Simulation summary

Bi2TeS2 (R3m), Eu substituting for Bi (Eu_Bi), site 3a at 0 0 0.21, in the growth that favours it most by r2SCAN+rVV10 with HSE06 band edges → defect formation energy at mid-gap 0.40 eV
HgCd7Te8 (F-43m), Hg on Cd's site, site 24g at 0.0 0.25 0.25, in the growth that favours it most by r2SCAN+rVV10 with HSE06 band edges → defect formation energy at mid-gap 0.02 eV